First-principles data

Q: What does hybrid DFT (HSE06) give for Ga2Al4PNAs4 [Cm] (+1.5% shear strain between [001] and [010])?
A: The theoretical lowest direct band-gap energy E_dir is 1.068 eV, the strain energy is 0.790 meV/atom and the tangential stress is 0.845 GPa.

Q: What does hybrid DFT (HSE06) give for CsRb2At3 [P-3m1] (+0.5% biaxial strain in the (0001) plane)?
A: The theoretical lowest direct band-gap energy E_dir is 3.914 eV.

Task: estimate the DFT-PBEsol result for Rb2CdCl2Br2 [I4/mmm].
Answer: theoretical lowest direct band-gap energy E_dir 3.035 eV

Task: estimate the hybrid DFT (HSE06) result for InGa4BP6 [P3m1].
Answer: theoretical lowest direct band-gap energy E_dir 0.971 eV